When Cu3Ru3NbIr (P3m1, #156) is calculated with vdW-DF-cx, the theoretical band gap is 0.00 eV.
We ran r2SCAN on the (010) surface of V3Al (Cmmm) (4.2 Å film) and found that its surface energy is 2.13 J/m2.
When a neutral vacancy on the Se sublattice (site 3 of 3) in ordered MoS1.25Se0.75 (P3m1, #156) (cell size N_atoms = 36) is calculated with r²SCAN+D3(BJ) (remark: doubtful: the result may have an error that comes from the set-up or the analysis), the mean outward shift of the defect site's first shell of neighbours is -0.032 Å.
We ran r²SCAN+rVV10 on the Zr2Al3(1 0 0) surface (Fdd2, #43) (11.9 Å thick layer) (remark: doubtful: it includes the strain energy of another functional's geometry) and found that its surface energy is 2.05 J/m2.
When a (10-10)-oriented slab of TaW6 (film thickness ~10 Å, {541}-oriented with respect to the parent cubic axes) is calculated with optB88-vdW, the density of states within about 0.2 eV of the Fermi level is 0.707 states/eV per atom.
When CaSnGe3O9 (C2, #5) is calculated with r2SCAN, the energy of formation is -2.09 eV/atom.
When BaPd2SnSb (P21/m) is calculated with PET-OMat-S (machine-learned potential), the lowest optical phonon at the zone centre (negative if imaginary) is 34.64 cm⁻¹.
When the ordered Cd0.8Zn0.2Se0.4Te0.6(11-20) surface (R3m, #160) (8.8 Å thick layer) is calculated with r2SCAN, the mean distance to the nearest neighbour is 2.630 Å, the distance between the film's outermost nuclei is 7.621 Å and the shortest distance between two atoms is 2.382 Å.